Simulation summary

Calculations on cubic RhNiCuSn (F-43m) with HSE06 (remark: without LO-TO splitting) yield an ω_max(Γ) of 215 cm^-1.
Calculations on cubic Al₄As₃Bi (P-43m) (keeping the Ga₄As₃Bi lattice) with MACE-MPA-0 (machine-learned potential) (remark: without LO-TO splitting) yield an ω_max(Γ) of 322 cm^-1.
Calculations on tetragonal WRh (P4/nmm) with PET-OMAD-S (machine-learned potential) (remark: without LO-TO splitting) yield an ω_max(Γ) of 238 cm^-1.
Calculations on rhombohedral Ta₃N₂ (R-3c) with HSE06 (remark: without LO-TO splitting) yield an ω_max(Γ) of 642 cm^-1.
With PBEsol, we obtain for orthorhombic Cs₃Au₂Br (Immm) (P = 1 GPa) (remark: without LO-TO splitting) an ω_max(Γ) of 95 cm^-1.
With PBEsol, we obtain for tetragonal MgAg₂SnS₄ (I-42m) (remark: without LO-TO splitting) an ω_max(Γ) of 335 cm^-1.
Calculations on WPt2Cu (P4/mmm) (-0.75% biaxial strain in the (100) plane) with r2SCAN (remark: without LO-TO splitting) yield an ω_max(Γ) of 222 cm^-1.
With r2SCAN, we obtain for rhombohedral ordered In₀.₇₅Ga₀.₁₂₅Al₀.₁₂₅As (R3m) (remark: without LO-TO splitting) an ω_max(Γ) of 362 cm^-1.